With MACE-MPA-0 (machine-learned potential), we obtain for CaNi2LiZn2 (space group P-3m1) a formation energy from the elements of -0.17 eV/atom.

Calculations on TaRhPt (space group P63/mmc) with revTPSS yield a formation energy from the elements of -0.55 eV/atom.

Calculations on HfZr2Se6 (space group P-31m) with r2SCAN+rVV10 yield a formation energy from the elements of -1.57 eV/atom.

With r2SCAN+rVV10, we obtain for GaBr2I (space group P-1) a formation energy from the elements of -1.04 eV/atom.